According to r2SCAN+rVV10, the band of the Hf-Cl stretch of Cl bonded to Hf (mixed with the skeletal bend at Ge bonded to four O; the lower in wavenumber of 2 such; one mode per cell) at the reacting site after the step Ge-O-H* + HfCl4 → Ge-O-HfCl3* + HCl (earlier: GeCl4 binds at O-H and loses Cl as HCl, then H2O replaces the grafted group's Cl with OH, releasing HCl (three times)) on alpha-cristobalite SiO2 (101) surface carrying 4.9 × 10¹⁴ single silanols/cm² (simulation cell of 1.6 nm²) (remark: the product may have lower forms) has a mean internuclear distance r of the bonds taking part in the stretch of 2.420 angstrom and a Cartesian interatomic force constant along the bond of 8.5 eV/Å².